Simulation summary

(110) stannite-type CuZn$_{2}$InS$_{4}$ surface by HSE06, as a correction to r2SCAN+rVV10 → HSE06 ionization potential 6.13 eV, EA (HSE06, most stable surface) 3.93 eV
CdAlSbTe (Pmn2$_{1}$) by r2SCAN+rVV10 → bulk modulus 48 GPa
Ba$_{5}$Y$_{8}$Mn$_{4}$O$_{21}$ (I4/m) by r2SCAN+U → D$_{calc}$ 5.86 g/cm3, decomposition energy ΔE$_{d}$ (compound minus competing phases) -1 meV per atom
NdVO3 (P21/m) by r2SCAN+U → bulk modulus 186 GPa
Cu2ZnSiSe4 (Pmn21) by DD-r2SCANH with spin-orbit coupling → offset of the lowest direct gap above the band gap computed with DD-r²SCANH 0.00 eV
Zr3Zn3N (Fd-3m) by r²SCAN → D$_{calc}$ 7.29 g/cm3, decomposition energy ΔE$_{d}$ (compound minus competing phases) -23 meV per atom, atomization energy per atom 4.60 eV/atom, D(E$_{F}$) 0.54 per eV per atom
(0001) Pd$_{3}$Se$_{4}$ surface (R$\bar{3}$m) by r²SCAN → surface energy per unit area 0.12 J m-2
Ta$_{3}$Sb (Pm$\bar{3}$n) by r2SCAN+rVV10 → D$_{calc}$ 15.22 g/cm3, decomposition energy ΔE$_{d}$ (compound minus competing phases) -19 meV per atom, atomization energy per atom 7.14 eV/atom, D(E$_{F}$) 0.29 per eV per atom
MgHgZn2S4 (I-4) by the study of doping limits (r2SCAN, against HSE06's band edges) → p-type pinning energy relative to the VBM 0.11 eV, n-type pinning energy below the CBM 0.20 eV, max(n-type doping limit below CBM, p-type doping limit above VBM) 0.20 eV
AgCuZnSnSe$_{4}$ (I$\bar{4}$) by r²SCAN → bulk modulus 59 GPa
Cd3TeS2 (Cmc21) by HSE06 → ΔE$_{f}$ -0.70 eV/atom
NaPd$_{3}$O$_{4}$ (Pm$\bar{3}$n), neutral oxygen vacancy (V$_{O}$), O-rich by r²SCAN → formation enthalpy 2.75 eV